HfPb3S7Si (P-1, #2) by r²SCAN+rVV10 → E_form -0.81 eV/atom
Be2Rh (I4/mmm, #139) by r²SCAN → E_form -0.54 eV/atom
LuSe2Tl (R-3m, #166) by r²SCAN → E_form -1.55 eV/atom
cesium arsenate (Fmm2, #42) by r²SCAN → E_form -1.80 eV/atom [observed: Cs3AsO4 (phase not stated): formation enthalpy -1668.5 kJ/mol (298.15 K)]